formula	case	functional	clamped-ion piezoelectric constant e33 [C/m²]	internal-strain part of the piezoelectric constant e33 [C/m²]	clamped-ion elastic constant C33 [GPa]
Ga- and V-codoped o-ZrO2 (Pca2₁), Ga at 3.12% and V at 3.12% of the cation sublattice	zero external stress, one Zr30GaVO64 SQS supercell, one domain, index 1 for the long axis and 3 for the polar axis, pointing along P relative to fluorite	r²SCAN+rVV10	0.63	-2.51	430